Computed values

NbWIrO₉ in P3, N dopant on an O site (next to 1 Ir and 1 W), 1 in 27
functional: DFT-r2SCAN
unit-cell edge length a: 5.396 Å
c-axis length: 6.653 Å
doped-site bond distance d_avg, averaged over the 2 nearest neighbours: 1.968 Å
relative change in volume per atom: 1.108 %

AlB2-type titanium diboride, (10-11) surface plane, 10.1 Å film
functional: DFT (LDA)
vacuum work function: 4.86 eV
observed: TiB2 (P6/mmm): work function = 4.1 eV (298 K)

barium molybdate(VI) in P2₁/m, (001) surface plane, 14.9 Å film
functional: DFT-PBEsol
surface energy γ: 0.28 J/m^2

BaCoS₂O₈ in C2/m, neutral native Co interstitial, 36-atom cell
functional: DFT-HSE06
computed largest gap near EF: 1.025 eV
computed ε(lowest unoccupied) − ε(highest occupied): 0.259 eV
total magnetic moment per cell: 10 Bohr magnetons
maximum local spin moment: 2.659 Bohr magnetons